Task: estimate the r2SCAN on r2SCAN+rVV10 geometries result for an F atom (bonded to 2 Hf of the surface) of reacted MoF6 (split into F4Mo (on Hf and O) and 2 × F (on Hf)) on bare, unpassivated (001) surface of the monoclinic polymorph of HfO2 (coverage 0.95 per nm²) (remark: the surface is metastable, as it has a lower form; other products may be lower).
Answer: Bader charge of F (ground state) -0.74 e, Bader charge of F (with the core hole, counting its charge) 0.00 e and adsorbate's gain of Bader electrons with the core hole (which overstates the charge transfer) 0.22

Task: estimate the dielectric-dependent range-separated hybrid r2SCAN result for F substituting for S in an isolated 2H-MoS2 monolayer biaxially stretched by 4% (remark: such values missed their lab check).
Answer: transition level above valence band (+1/0) 0.77 eV, transition level below conduction band (+1/0) 0.99 eV and transition level relative to the vacuum level (+1/0) -5.60 eV

Task: estimate the r2SCAN+rVV10 result for a Ga atom (in Cl2Ga; bonded to 2 Cl, and to 2 O of the surface) of the adsorbed product of the step O-H* + GaCl3 → O-GaCl2* + HCl on hydroxylated (0001) slab of wurtzite ZnO (bridging OH: 5.6 nm⁻²) (coverage 0.92 per nm²) (remark: the slab has an unscreened polarization field; the product may have lower forms).
Answer: shortest bond length Ga-Cl 2.15 Å, longest bond length Ga-Cl 2.29 Å, shortest bond length Ga-O (to the surface) 1.77 Å, longest bond length Ga-O (to the surface) 1.90 Å and height above the adsorbate-free surface's top heavy atom 1.3 Å

Q: What does HISS give for the point defect V_Ge in quartz-type GeO2 (net spin 1 μB at charge -3 and 0 μB at charge -4) (remark: one charge is never the lowest (negative U); an unsure charge correction; such values missed their lab check)?
A: The vertical emission energy if radiative (electron capture at charge -3) is 0.29 eV, the vertical photoionization energy (electron release from charge -4) is 4.59 eV, the vertical emission energy if radiative (hole capture at charge -4) is 2.32 eV and the vertical photoionization energy (hole release from charge -3) is 6.63 eV.

Q: What does PBE0-D3(BJ) on r2SCAN+rVV10 geometries give for the reaction Si-C + CH3OH → Si-OCH3 + H-C of one molecule with one Si-C bond in amorphous SiOCN with 11% H (modelled as Si40O40N18C10H14) (at one 1.84 Å bond picked as typical, with the attacked Si bonded to 1 O and 3 C, and the leaving C to 2 H and 2 Si at angles of 105°, 109° and 114° to the bond) (remark: not checked against measurements; the glass is a bond-switching model)?
A: The energy of the molecule beside the bond before it reacts (relative to the free gas and the empty glass) is -0.80 eV.

Task: estimate the RPBE//rev-vdW-DF2 result for the reaction Si(CH3)3(OCH(CH2N(CH3)2)(CH3))* → Si(CH3)2(OCH(CH2N(CH3)2)(CH3))* + CH3* on Ni(111).
Answer: energy of the transition state relative to the gas-phase reactant 2.70 eV

Q: What does ωB97M-V//r2SCAN+rVV10 give for the reaction O-InMe2* + O3 → O-InMe(OOOMe)* (oxidant's insertion; following O-H* + InMe3 → O-InMe2* + CH4; the grafted In is bonded to one O and one OH of the surface) on hydroxylated bixbyite In2O3(111) with 3.4×10¹⁴ cm⁻² bridging OH groups (1.78 nm² cell) (remark: not checked against measurements)?
A: The reaction energy (from the separated reactants to the product) is -3.28 eV.

Task: estimate the r2SCAN result for the point defect Sb_O in IrO2 (space group P4_2/mnm, no. 136).
Answer: Bader charge of Sb 1.59 e, magnetic moment of Sb 0 μB, relaxation volume 17.9 Å³, shortest Sb-O distance 2.08 Å and shortest Sb-Ir distance 2.36 Å

Task: estimate the r2SCAN+rVV10//rev-vdW-DF2 result for cyclo[C(CH3)(SiH3)CHCHCHCH] on the Si-terminated (021) surface of ZrSi2 (c < a < b setting) (remark: the same calculation in rev-vdW-DF2 missed its lab check).
Answer: adsorption energy (negative if bound) -1.45 eV and formation energy (against CH4(g), SiH4(g) and H2(g)) 6.02 eV

Task: estimate the CCSD(T)//ωB97X-D3(BJ) result for the gas-phase dissociative electron attachment e⁻ + AlCl2(OtBu) → AlCl2 + OtBu⁻ (remark: not checked against measurements).
Answer: thermochemical threshold energy at 0 K 3.17 eV

Q: What does PBEsol on HSE06 geometries give for Ga_As-N_As in GaAs (charge +1, spin 1/2, about C1 symmetry, nucleus: As with 4 Ga at 2.44 to 2.46 Å, 4.06 Å from the atom with the most spin)?
A: The net spin on the atom (in its Voronoi cell) is 0.032 electrons.

Q: What does r2SCAN give for a regular In atom (as a self-trapping site) near the interface of amorphous HfO2 on amorphous In3GaZn2O8 (6.2 Å into the amorphous In3GaZn2O8 from interface 2, at a site bonded to 4 O, Fermi level at the VBM of amorphous In3GaZn2O8) (remark: one site in one model; not checked against measurements)?
A: The formation energy from the neutral site as built (charge 0) is 0.00 eV.

Q: What does HSE06 on r2SCAN geometries give for a Zn atom (bonded to 4 O; 3.66 Å from the defect) at an O vacancy (charge 0; the missing O was bonded to 1 In and 3 Zn; nearest metals Zn at 1.6 Å, Zn at 2.1 Å, Zn at 2.3 Å, In at 2.6 Å and Zn at 3.3 Å) in amorphous indium zinc oxide with an atomic In:Zn ratio of 1:5 (remark: such values missed their lab check; a learned potential made the glass)?
A: The quadrupole coupling C_Q of ⁶⁷Zn is 17.0 MHz.

Q: What does rev-vdW-DF2 give for NH3 adsorbed on the (010) surface of ScSi with mixed Sc/Si termination (lattice parameters c < a < b)?
A: The shortest bond from adsorbate N to surface Sc is 2.34 Å and the longest N-H bond length within the adsorbate is 1.03 Å.

Task: estimate the RPBE//r2SCAN+rVV10 result for the etch reaction Fe(s) + 2 HCl(g) + 2 pyridine(g) → FeCl2(py)2(g) + H2(g) (py = pyridine) of solid Fe (space group Im-3m) (remark: only r2SCAN+rVV10 has a lab check's verdict).
Answer: overall reaction energy per atom removed -1.20 eV

Task: estimate the rev-vdW-DF2//r2SCAN+rVV10 result for the removal of one surface atom as H2O(g) on SnO2(110) (rutile), originally bare, carrying 4.7 adsorbed H per nm² (1.29 nm² cell) (remark: not checked against measurements; a rebuilt layer, which a real surface needn't reach; an upper bound; electrons probably enter the slab's conduction band, so it's sensitive to the cell and method; sensitive to the slab's thickness).
Answer: removal energy (at the easiest site found, with any ligands taken from the surface) 1.49 eV

Q: What does ωB97X-D3(BJ) give for the protolysis of cyclopentadienyl(nitrosyl)nickel by HI in the gas phase, giving NiI(NO) and cyclopentadiene (remark: spin-contaminated)?
A: The reaction entropy at 298 K and 1 bar is 35.2 J/(mol K) and the zero-point contribution to the reaction enthalpy is 9.4 kJ/mol.

Q: What does r2SCAN on r2SCAN+rVV10 geometries give for 2H-phase MoS2 (P63/mmc) with 2% Re-for-Mo substitution (dopant concentration 3.7×10²⁰ cm⁻³) (bulk layered crystal, periodic array of neutral dopants, at the undoped r2SCAN+rVV10 lattice, no spin-orbit coupling) (remark: the same calculation in HSE06 missed its lab check)?
A: The theoretical change in the band gap (undoped host with as many electrons in jellium) is -0.002 eV.

Q: What does r2SCAN give for V_Si on Si-terminated C40-NbSi2(10-11) (top atoms shifted to the lowest form found in the cut's own cell) (remark: not checked against measurements; its lowest form is 2 × Si vacancy plus Si adatom; a lower path may exist; this form of the face wouldn't be stable in equilibrium)?
A: The Vineyard attempt frequency (across [010]) is 280 THz and the magnitude of the saddle's imaginary frequency (across [010]) is 3.0 THz.

Q: What does RPBE//rev-vdW-DF2 give for CH2CHC(ads) → CHCHC(ads) + H(ads) on the Rh(100) surface (remark: not checked against measurements)?
A: The reaction energy (each species adsorbed separately) is 0.28 eV.

Task: estimate the r2SCAN+rVV10 with HSE06 band edges result for the point defect C_Cd in CdTe (remark: spin-orbit coupling matters here, and is left out).
Answer: transition level above valence band (+1/0) 0.56 eV and transition level below conduction band (+1/0) 1.01 eV

Q: What does r2SCAN with HSE06 band edges give for H on S's site in zinc-blende ZnS (space group F-43m) (with the pure elements as reservoirs) (remark: not checked against measurements)?
A: The formation energy with Fermi level in mid gap is 3.32 eV and the most stable charge with Fermi level in mid gap is 1 e.

Q: What does r2SCAN+rVV10 on rev-vdW-DF2 geometries give for an ordered monolayer of the carboxylic acid C8H8O2 (R-COOH → RCOO* + ½ H2, R = benzyl) on clean tungsten (110) surface (remark: not checked against measurements; a small difference, which magnifies errors)?
A: The reaction energy per added molecule (on going from 3.54 to 4.04 per nm², negative if favourable) is -2.2 eV.

Q: What does HSE06 on r2SCAN geometries give for an O atom (bonded to 1 In, 1 Ga and 2 Zn; 2.76 Å from the defect) at an O vacancy (charge 0; the missing O was bonded to 2 In and 1 Zn; nearest metals Zn at 1.3 Å, In at 2.1 Å, In at 2.2 Å, Ga at 2.9 Å and Ga at 3.0 Å) in amorphous In-Ga-Zn-O (In:Ga:Zn = 2:1:3) (remark: such values missed their lab check; a learned potential made the glass; the sign means little, as η is near 1)?
A: The quadrupole coupling C_Q of ¹⁷O is 4.45 MHz.

Task: estimate the rev-vdW-DF2 result for a 6-atom cobalt cluster supported on β-Si3N4(10-10) bearing 4.5 NH2 and 4.5 NH per square nanometre (lowest form found, unreacted with the surface) (remark: the same calculation in r2SCAN+rVV10 missed its lab check; may include a change of the surface itself; an atom lies within the surface).
Answer: binding energy per atom against isolated adatoms (positive if bound) 2.08 eV

Q: What does PBE0-D3(BJ)//ωB97X-D3(BJ) give for the product complex of the gas-phase protolysis MoH3Cl2 + H2 → MoH4Cl + HCl (doublet) (remark: not checked against measurements)?
A: The enthalpy at 298 K relative to the separated reactants is 106.5 kJ/mol.

Q: What does HSE06 give for Y_Zr-H_i in zircon (ZrSiO4) (charge -1, spin 1/2, about C1 symmetry, nucleus: Zr with 8 O at 2.16 to 2.35 Å and 1 H at 2.55 Å, with the most spin) (remark: not checked against measurements; this charge is never the stable one)?
A: The quadrupole coupling eQVzz/h of ⁹¹Zr is -49.0 MHz and the field-gradient asymmetry η is 0.37.

Task: estimate the HISS result for an O vacancy with added H and OH near the interface of GeO2 on Ge(001) (0.4 Å into the amorphous GeO2 from interface 1) (remark: one site in one model; one charge is only metastable; a lower structure may be missing; the same calculation in HSE06 missed its lab check).
Answer: transition level above valence band of Ge (+2/+1) 1.19 eV and transition level above valence band of Ge (+1/0) -1.04 eV

Task: estimate the DD-RSH-CAM result for the point defect C_i in MgZn7Se8 (space group F-43m, no. 216) (an ordered alloy) (remark: a lower state may be missing; this method missed its lab check).
Answer: highest stable charge 3 e and lowest stable charge -2 e

Task: estimate the ωB97M-V//ωB97X-D3(BJ) result for the gas-phase protolysis Ti(CH3)2Cp2 + HCOOH → Ti(HCOO)(CH3)Cp2 + CH4 (remark: this method missed its lab check on transition metals' reaction enthalpies).
Answer: reaction enthalpy at 298 K -161.0 kJ/mol, Gibbs energy of reaction at 100 °C and 1 bar -151.6 kJ/mol, Gibbs energy of reaction at 200 °C and 1 bar -148.5 kJ/mol, Gibbs energy of reaction at 300 °C and 1 bar -145.3 kJ/mol and Gibbs energy of reaction at 400 °C and 1 bar -141.9 kJ/mol

Task: estimate the r2SCAN+rVV10 result for the reaction Si-OH + HBr → Si-Br + H2O of one molecule with one Si-OH bond in amorphous SiO2 with one OH group to six Si (modelled as Si36O75H6) (lowest found in a search over such bonds) (remark: this method missed its lab check on reaction energies; the glass is a bond-switching model).
Answer: reaction energy (from the free gas and the empty glass, with the by-product removed to the gas, negative if favourable) 0.18 eV

Q: What does RPBE//rev-vdW-DF2 give for SiH on Si-terminated Mo3Si(110) with 5.9 O atoms per nm² preadsorbed (1.35 nm² cell) (remark: the same calculation in rev-vdW-DF2 missed its lab check on clean surfaces; an adsorbed state may be short-lived)?
A: The change in adsorption energy from the clean surface (positive if weaker) is 0.21 eV.